Compound, System, Theory, Nb–O_LG distance (LG: leaving group) [Å]
third intermediate in the aqueous cleavage of the Nb-O bond of NbO(OH)2-ONbO(OH)2 (a cluster model of Nb2O5) by H2O2 (keeping its O-O bond), "3 further explicit waters, etchant at 1 mol/L, a path on which the metal first binds the new group; at this point: with the bond whole and a new group other than water on the metal", B3LYP-D4/C-PCM, 2.162